First-principles data

reaction CH₂C(O)CHC(CH₂)O* + O* → CH₂C(O)CHC(CH)O* + OH* on the Rh(100) surface by rev-vdW-DF2 (remark: this method missed its lab check) → reaction barrier referenced to the separately adsorbed reactants 1.25 eV